When an 8-layer stack of WS2 in AbA BcB CaC AbA BcB CaC AbA BcB stacking (sites lettered from the bottom, anions in capitals) is calculated with DFT (LDA) (remark: not checked against measurements; the LDA lacks long-range dispersion), the areal binding energy per interlayer interface is 12.10 meV Å⁻².